At the HSEsol level, monoclinic Ga7P2As4Sb (space group Cm, No. 8) shows a calculated largest eigenvalue gap in the neighborhood of the Fermi level of 0.359 eV and a calculated HOMO-LUMO gap of 0.359 eV.